Computed values

monoclinic YSc$_{7}$N$_{8}$ in C2/m was studied in PET-OMat-S (machine-learned potential), where its shear modulus (Hill average) equals 143.1 GPa and its Young's modulus (Hill average) equals 341.6 GPa.

monoclinic WTiO$_{5}$ in C2 was studied in PET-OMat-S+D3(BJ) (machine-learned potential), where its shear modulus (Hill average) equals 77.25 GPa, its Young's modulus (Hill average) equals 193.6 GPa, its Poisson's ratio (Hill average) equals 0.253, its longitudinal speed of sound in a polycrystal equals 6.003 km/s, its transverse speed of sound in a polycrystal equals 3.451 km/s and its elastic Debye temperature equals 507.0 K.

monoclinic SiGe in Cm was studied in GGA-PBE, where its shear modulus (Hill average) equals 54.87 GPa and its Young's modulus (Hill average) equals 132.3 GPa.

trigonal AuInSb$_{2}$ in P3m1 (lattice parameters set to InGaSb$_{2}$ values) was studied in PET-OMat-S (machine-learned potential), where its shear modulus (Hill average) equals 3.91 GPa, its Young's modulus (Hill average) equals 11.37 GPa, its elastic constant C11 equals 49.50 GPa, its elastic constant C12 equals 36.01 GPa, its elastic constant C13 equals 39.32 GPa and its elastic constant C33 equals 51.94 GPa.

Within GGA-PBEsol, rhombohedral Mg$_{6}$TeSO$_{12}$ in R$\bar{3}$ is found to have a shear modulus (Hill average) of 73.51 GPa, a Young's modulus (Hill average) of 187.5 GPa, an elastic constant C11 of 249.5 GPa, an elastic constant C12 of 104.4 GPa and an elastic constant C13 of 81.15 GPa.

Within PET-MAD-S 1.6 (machine-learned potential), cubic Ru in Fm$\bar{3}$m is found to have a shear modulus (Hill average) of 152.9 GPa, a Young's modulus (Hill average) of 382.2 GPa, an elastic constant C11 of 381.2 GPa, an elastic constant C12 of 191.8 GPa, an elastic constant C44 of 210.7 GPa and a Poisson's ratio (Hill average) of 0.250. Experimentally, Ru (P63/mmc) has a Young's modulus of 412 GPa (approximate). Experimentally, Ru (hcp, P63/mmc) has a shear modulus of 173 GPa and a Poisson's ratio of 0.251.

Within PET-OMAD-S (machine-learned potential), orthorhombic Ga$_{3}$PAs$_{2}$ in Imm2 is found to have a shear modulus (Hill average) of 39.18 GPa, a Young's modulus (Hill average) of 98.86 GPa, a Poisson's ratio (Hill average) of 0.262, a Vickers hardness (empirical estimate) of 5.916 GPa, a longitudinal speed of sound in a polycrystal of 4.949 km/s and a transverse speed of sound in a polycrystal of 2.812 km/s.

cubic Ga$_{4}$SbAs$_{3}$ in P$\bar{4}$3m was studied in GGA-PBEsol (remark: doubtful: the k-mesh, or the interpolation on it, may be too coarse), where its shear modulus (Hill average) equals 24.01 GPa, its Young's modulus (Hill average) equals 63.68 GPa, its elastic constant C11 equals 90.08 GPa, its elastic constant C12 equals 46.61 GPa, its elastic constant C44 equals 25.65 GPa and its Poisson's ratio (Hill average) equals 0.326.

GeBiSbTe4 in #12 was studied in MACE-MPA-0 (machine-learned potential), where its shear modulus (Hill average) equals 10.34 GPa and its Young's modulus (Hill average) equals 28.53 GPa.

Within PET-OMAD-S (machine-learned potential), tetragonal MoCrO$_{6}$ in P4/mmm is found to have a shear modulus (Hill average) of 115.9 GPa, a Young's modulus (Hill average) of 293.7 GPa, an elastic constant C11 of 526.9 GPa, an elastic constant C12 of 48.94 GPa, an elastic constant C13 of 50.35 GPa and an elastic constant C33 of 541.3 GPa.

Within GGA-PBE, tetragonal Cd$_{4}$YSbO$_{4}$ in P4/mmm is found to have a shear modulus (Hill average) of 27.42 GPa, a Young's modulus (Hill average) of 73.38 GPa, an elastic constant C11 of 114.9 GPa, an elastic constant C12 of 79.05 GPa, an elastic constant C13 of 47.85 GPa and an elastic constant C33 of 106.7 GPa.

Within SevenNet-0 (machine-learned potential), tetragonal Al$_{2}$BiLuO$_{6}$ in P4/mmm is found to have a shear modulus (Hill average) of 108.5 GPa, a Young's modulus (Hill average) of 277.8 GPa, an elastic constant C11 of 336.6 GPa, an elastic constant C12 of 155.3 GPa, an elastic constant C13 of 140.7 GPa and an elastic constant C33 of 352.8 GPa.